[r2SCAN] SrMgAl3Si [P3m1] (remark: doubtful): energy of mixing from SrMgSi4 and SrMgAl4 in the P6/mmm structure = -50.93 meV/atom